Calculated properties

1. N2O5Ti4 [I4cm], in the unit cell of Zr4N2O5: r²SCAN+D3(BJ)-ATM electron effective mass m* 4.80 m_0
2. GaBN2 [P-4m2], +2% uniaxial strain along [110], other dimensions held: DFT-LDA (remark: doubtful: the result may have an error that comes from the set-up or the analysis) electron effective mass m* 0.46 m_0
3. MnO6SrTe [P312]: HSE06 hybrid DFT electron effective mass m* 2.11 m_0
4. C6H9N3S2 [P21], at 0.5 GPa: r²SCAN+D3(BJ) electron effective mass m* 2.30 m_0
5. Ag4BrCl2I [Ama2]: DFT-LDA electron effective mass m* 0.22 m_0
6. C6H6BIO2 [P-1]: r2SCAN meta-GGA electron effective mass m* 1.75 m_0
7. CdMgO6Zn4 [P3m1]: r2SCAN meta-GGA electron effective mass m* 0.21 m_0
8. Cu2MgSiSSe3 [Cm]: LMBJ electron effective mass m* 0.26 m_0
9. Au2CdS2Se2Si [Fmm2]: HSE06 hybrid DFT electron effective mass m* 0.12 m_0
10. Ca3O7Sn2 [I4/mmm]: GGA-PBEsol electron effective mass m* 0.34 m_0
11. SrPb2As2 [P-3m1]: r2SCAN meta-GGA electron effective mass m* 0.29 m_0
12. Ruddlesden-Popper Ba2O4Zr [I4/mmm], +1.5% shear deformation between [001] and [100]: HSE06 hybrid DFT (remark: doubtful) electron effective mass m* 0.53 m_0
13. Br6HfSn [C2/m]: TASK (remark: doubtful) electron effective mass m* 1.15 m_0
14. O2SSeTe2 [Pm], +1% (001) biaxial strain: rev-vdW-DF2 (remark: doubtful: it relaxed to a cell whose proportions differ from the given one's by over 8%) electron effective mass m* 0.24 m_0
15. BiBr3 [P21/c], -0.5% uniaxial strain along [010]: vdW-DF2 electron effective mass m* 0.66 m_0
16. SSc4SeTe4 [Cm]: rVV10 (remark: doubtful) electron effective mass m* 0.62 m_0